Calculated properties

LAK ΔSCF on r²SCAN geometries gives a metal with a share of the trapped electrons at interstitial H (charge -1; with two electrons trapped on metals) in low-density a-InGaZnO4 model with ρ = 5.24 g·cm⁻³ (remark: not checked against measurements; a learned potential made the glass; without the cell's charged background, about 0.2 eV higher per unit of positive charge; some sites may ionize in a larger cell; most sites include a lasting rearrangement of the glass; most sites are probably less stable than at charge +1) an average Zn 2p chemical shift at 5 zinc sites from the mean zinc binding energy in the defect-free film of 0.13 eV, a minimum Zn 2p core-level binding-energy shift over 5 Zn sites (relative to the Zn mean in the defect-free film) of -0.21 eV and a Zn 2p binding energy minus its mean over Zn atoms in the defect-free film, highest of 5 sites where the atom in question is Zn of 0.61 eV. r²SCAN ΔSCF gives a Zn atom (with a share of the trapped electrons; neighbours O at 1.96, 2.00 and 2.17 Å; nearest metal Ga at 2.47 Å; 1.97 Å from the defect) at an O vacancy (charge 0; the missing O was bonded to 1 Ga and 3 Zn; nearest metals Ga at 1.4 Å, Zn at 2.0 Å, Zn at 2.4 Å, Zn at 2.5 Å and Ga at 3.4 Å) in gallium zinc oxide (amorphous, 1 Ga per 2 Zn) (remark: not checked against measurements; a learned potential made the glass; includes a lasting rearrangement of the glass) a ΔBE(Zn 2p) relative to the Zn mean in the defect-free film of -0.20 eV. r²SCAN ΔSCF gives a Zn atom (with a share of the trapped electrons; neighbours O at 1.95, 1.97 and 2.12 Å; nearest metal Zn at 2.60 Å; 1.74 Å from the defect) at an O vacancy (charge 0; the missing O was bonded to 4 Zn; nearest metals Zn at 1.5 Å, Zn at 1.6 Å, Zn at 1.7 Å, Zn at 2.9 Å and Zn at 3.2 Å) in amorphous In-Ga-Zn oxide (In:Ga:Zn = 5:1:6) (remark: not checked against measurements; a learned potential made the glass) a ΔBE(Zn 2p) relative to the Zn mean in the defect-free film of -0.26 eV. r²SCAN ΔSCF predicts that a Zn atom (neighbours O at 1.89, 1.98, 1.99 and 1.99 Å; nearest metal In at 3.03 Å) in non-crystalline In–Ga–Zn oxide with [In]:[Ga]:[Zn] = 10:1:1 (no defects, quench #7) (remark: not checked against measurements; a learned potential made the glass) has a ΔBE(Zn 2p) relative to the Zn mean in the defect-free film of 0.33 eV. r²SCAN ΔSCF gives a Zn atom (with a share of the trapped electrons; neighbours O at 1.97, 1.97 and 2.22 Å; nearest metal Zn at 2.36 Å; 2.2 Å from the defect) at interstitial H (charge -1; as a hydroxyl; nearest metals Zn at 2.2 Å, Zn at 2.5 Å, Zn at 2.6 Å, In at 2.8 Å and In at 2.9 Å) in amorphous In-Zn oxide (In:Zn = 1:2) (remark: not checked against measurements; a learned potential made the glass; it may ionize in a larger cell; metals trap two of the electrons, and in HSE06 such forms are almost never as stable as charge +1; without the cell's charged background, about 0.2 eV higher per unit of positive charge) a ΔBE(Zn 2p) relative to the Zn mean in the defect-free film of -0.50 eV. r²SCAN ΔSCF predicts that a Zn atom (neighbours O at 1.94, 2.01 and 2.03 Å; H at 1.55 Å; nearest metal In at 2.91 Å; 1.55 Å from the defect) at interstitial H (charge -1; as H on metal; nearest metals Zn at 1.5 Å, Zn at 1.8 Å, Zn at 1.9 Å, Zn at 2.9 Å and Zn at 3.4 Å) in non-crystalline In–Ga–Zn oxide with [In]:[Ga]:[Zn] = 2:1:3 (remark: not checked against measurements; a learned potential made the glass; usually not the lowest form at this charge; includes a lasting rearrangement of the glass; without the cell's charged background, about 0.2 eV higher per unit of positive charge) has a ΔBE(Zn 2p) relative to the Zn mean in the defect-free film of 0.01 eV.